Calculated properties

formula  space group  case  method  remark  result
SrPtIn  -  (001)-oriented slab, about 14 Å thick (on the ordered crystal's own axes)  SG4  -  density of states within about 0.2 eV of the Fermi energy 0.495 states/eV per atom
IrGa2O6(0 1 0) surface  Pnnm  10.3 Å film  r²SCAN  -  density of states within about 0.2 eV of the Fermi energy 0.481 states/eV per atom
Pd2Sn4Sb(10-11) surface  R-3m  7.7 Å film  r2SCAN+SOC  -  density of states within about 0.2 eV of the Fermi energy 0.482 states/eV per atom
Ag3Al  -  (11-20) film, about 9 Å thick, with Zn for the outermost Ag  PBEsol  doubtful  density of states within about 0.2 eV of the Fermi energy 0.209 states/eV per atom
BaMgAl2Si  Imm2  -  PBEsol  -  density of states within about 0.2 eV of the Fermi energy 0.310 states/eV per atom; isotropic shear modulus μ (Hill approximation) 37.92 GPa; E_Hill 92.13 GPa; ν_VRH 0.215; longitudinal acoustic velocity (polycrystalline average) 5.443 km/s; vt (polycrystal) 3.281 km/s
Au7Cu2(10-10) surface  P-62m  13.3 Å film  r²SCAN  -  density of states within about 0.2 eV of the Fermi energy 0.259 states/eV per atom
Lu2Ni2In(1 0 0) surface  P4/mbm  7.2 Å film  HSE06  doubtful  density of states within about 0.2 eV of the Fermi energy 0.465 states/eV per atom
MnGaSi  I4/mmm  (101) surface, 8.7 Å film  LDA  -  density of states within about 0.2 eV of the Fermi energy 0.562 states/eV per atom; spin polarization near the Fermi level 10.79 %; largest atomic spin magnetic moment 3.910 μB